First-principles data

compound & case & method & remark & result \\
\hline
a free-standing (001) film of 4 cation layers cut from polar orthorhombic (Pca21) HfO2 & polar axis c, bare, faces named by its polarization as cut & LDA on r²SCAN+rVV10 geometries & not checked against measurements; the film left that phase as it relaxed, and what it became depends on the search & surface excess energy per unit area relative to the parent crystal, averaged over both sides 2.015 J/m2; energy with respect to the bulk monoclinic (P21/c) phase 872.5 meV per cation; vacuum level on the side the polarization points toward minus that on the opposite side 0.00 eV \\
slab model of the orthorhombic Pca21 Hf₀.₅Zr₀.₅O₂ (101) surface (free-standing, 8 cation layers) & alternating hafnium and zirconium planes, polar c axis, lattice relaxed in the film plane, areas taken as cut, both faces bare and named by the polarization as cut & r²SCAN+rVV10 & not checked against measurements; the film left that phase as it relaxed, and what it became depends on the search & surface excess energy per unit area relative to the parent crystal, averaged over both sides 1.467 J/m2; energy with respect to the bulk monoclinic (P21/c) phase 459.8 meV per cation; vacuum level on the side the polarization points toward minus that on the opposite side 0.20 eV \\
a free-standing (001) film of 4 cation layers cut from monoclinic (P21/c) ZrO2 & in-plane lattice relaxed, with areas as cut, bare & HSE06 on r²SCAN+rVV10 geometries & not checked against measurements; the film left that phase as it relaxed, and what it became depends on the search & surface excess energy per unit area relative to the parent crystal, averaged over both sides 0.877 J/m2; energy with respect to the bulk monoclinic (P21/c) phase 367.4 meV per cation; size of the vacuum-level shift from one face to the other 0.00 eV \\